Simulation summary

Q: What does PBEsol on r2SCAN+rVV10 geometries give for a t-Hf0.5Zr0.5O2 (110) slab in vacuum (P42/nmc, 6 cation layers) (alternating Hf/Zr planes, 2 F substituting for each of 1 O per 26 Å² per side, indexed to a 3.6 × 3.6 × 5.2 Å cell) (remark: not checked against measurements)?
A: The energy of the crystal that it was cut from relative to the bulk monoclinic (P21/c) phase is 106.6 meV per cation.

Task: estimate the r2SCAN on r2SCAN+rVV10 geometries result for a vacuum-separated HfO2 (101) slab containing 12 cation planes and constructed from the non-centrosymmetric orthorhombic structure (space group Pca2_1) (polar c axis, bare surfaces) (remark: not checked against measurements).
Answer: energy of the crystal that it was cut from relative to the bulk monoclinic (P21/c) phase 61.7 meV per cation

Q: What does r2SCAN on r2SCAN+rVV10 geometries give for a t-ZrO2 (112) slab in vacuum (P42/nmc, 8 cation layers) (indexed with a = 3.6 Å, b = 3.6 Å, c = 5.2 Å, coverage of 5 H2O per 37 Å² on each surface) (remark: not checked against measurements)?
A: The energy of the crystal that it was cut from relative to the bulk monoclinic (P21/c) phase is 79.8 meV per cation.